Computed values

* reaction Ir(EtCp)(cod)* → Ir(cod)* + (EtCp)* on Ir(211) precovered with 1.1 (EtCp) per nm², 1.82 nm² cell, cod: 1,5-cyclooctadiene: harmonic transition-state theory on RPBE//rev-vdW-DF2 (remark: the layer rearranges into a higher form than its reference, and a lower one may exist; an adsorbate's ring lies on the surface, and has nearly left its metal; the barrier may be far too high, as the path may not begin at the reactant's lowest pose; the search may have missed a lower arrangement of the layer; the path may rise further; only an estimate, as no saddle converged; may be too fast, as any rise to the separated fragments isn't counted; the reactant is unbound in this method, so this means little) decadic logarithm of the forward rate coefficient in s⁻¹ at 200 °C 1.7, decadic logarithm of the forward rate coefficient in s⁻¹ at 300 °C 4.1, decadic logarithm of the forward rate coefficient in s⁻¹ at 400 °C 5.8
* scission of surface-bound Ru(CO)₄ into surface-bound Ru(CO)₃ and CO on Ru(0001) predosed with H to 9.8 atoms/nm², 1.02 nm² cell: harmonic transition-state theory on RPBE//rev-vdW-DF2 (remark: a ligand is bound by another atom than usual; it may split as it lands; may be too fast, as any rise to the separated fragments isn't counted) decadic logarithm of the forward rate coefficient in s⁻¹ at 200 °C 12.7, decadic logarithm of the forward rate coefficient in s⁻¹ at 300 °C 12.8, decadic logarithm of the forward rate coefficient in s⁻¹ at 400 °C 12.9
* reaction Co(acac)3* → Co(CH3C(O)CHC(CH2)O)(acac)2* + H* on Co/Si-terminated CoSi(100) precovered with 3.8 I per nm², 1.56 nm² cell, acac: acetylacetonate: harmonic transition-state theory on r2SCAN+rVV10//rev-vdW-DF2 (remark: the same calculation in rev-vdW-DF2 missed its lab check on clean surfaces' barriers; the search may have missed a lower arrangement of the layer; the slab's lower magnetic state isn't used; may be too fast, as any rise to the separated fragments isn't counted) decadic logarithm of the forward rate coefficient in s⁻¹ at 200 °C 2.2, decadic logarithm of the forward rate coefficient in s⁻¹ at 300 °C 4.1, decadic logarithm of the forward rate coefficient in s⁻¹ at 400 °C 5.5
* splitting of chemisorbed CH₂N into adsorbed HCN and a hydrogen adatom on Al-terminated Ni₂Al₃(10-11): harmonic transition-state theory on r2SCAN+rVV10//rev-vdW-DF2 (remark: the same calculation in rev-vdW-DF2 missed its lab check on barriers) decadic logarithm of the forward rate coefficient in s⁻¹ at 200 °C 0.7, decadic logarithm of the forward rate coefficient in s⁻¹ at 300 °C 2.9, decadic logarithm of the forward rate coefficient in s⁻¹ at 400 °C 4.4, log10 of the site-normalized backward rate constant in s⁻¹ at unit coverages, 300 °C 3.4
* CH₃CH(CH₃)NCHCHNC(CH₃)CH₃(ads) → CH₃CH(CH₃)NCHCNC(CH₃)CH₃(ads) + H(ads) on the Ni(111) surface: harmonic transition-state theory on optB88-vdW//rev-vdW-DF2 (remark: the same calculation in rev-vdW-DF2 missed its lab check on barriers) decadic logarithm of the forward rate coefficient in s⁻¹ at 200 °C 9.4, decadic logarithm of the forward rate coefficient in s⁻¹ at 300 °C 10.1, decadic logarithm of the forward rate coefficient in s⁻¹ at 400 °C 10.6, log10 of the site-normalized backward rate constant in s⁻¹ at unit coverages, 300 °C 7.5
* the reaction Rh(C2H4)2(acac)* → Rh(C2H4)(acac)* + C2H4* on Rh(111) precovered with 6.4 CH3 per nm², 1.57 nm² cell, acac: acetylacetonate: harmonic transition-state theory on RPBE//rev-vdW-DF2 (remark: a lower path may have been missed; DFT didn't follow the whole path; may be too fast, as any rise to the separated fragments isn't counted; the reactant is unbound in this method, so this means little) decadic logarithm of the forward rate coefficient in s⁻¹ at 200 °C -22.6, decadic logarithm of the forward rate coefficient in s⁻¹ at 300 °C -16.7, decadic logarithm of the forward rate coefficient in s⁻¹ at 400 °C -12.5
* Ta(CH₃)(NH₂)Cl₂* decomposition to Ta(CH₃)Cl₂* and NH₂* over the N-terminated (10-11) facet of epsilon-TaN: harmonic transition-state theory on optB88-vdW//rev-vdW-DF2 (remark: the same calculation in rev-vdW-DF2 missed its lab check on barriers) decadic logarithm of the forward rate coefficient in s⁻¹ at 200 °C 6.0, decadic logarithm of the forward rate coefficient in s⁻¹ at 300 °C 7.4, decadic logarithm of the forward rate coefficient in s⁻¹ at 400 °C 8.4, log10 of the site-normalized backward rate constant in s⁻¹ at unit coverages, 300 °C 1.3
* reaction Zr(MeCp)* + H* → Zr* + MeCpH* on Al-terminated D023-ZrAl3(110), MeCpH: 1-methylcyclopentadiene: harmonic transition-state theory on RPBE//rev-vdW-DF2 (remark: the path's real top is probably higher; a lower minimum lies just before the saddle; only an estimate, as no saddle converged) log10 k_fwd (s⁻¹ per site, unit coverages) at 200 °C -19.4, log10 k_fwd (s⁻¹ per site, unit coverages) at 300 °C -13.8, log10 k_fwd (s⁻¹ per site, unit coverages) at 400 °C -9.8